Formula & Symmetry & Functional & Remark & ΔH_mix relative to GaS (P63/mmc) and InS (P63/mmc) [meV per atom] \\
\hline
GaIn₇S₈ & Cm & DFT (LDA) & doubtful: it includes the strain energy of another functional's geometry & 9.799 \\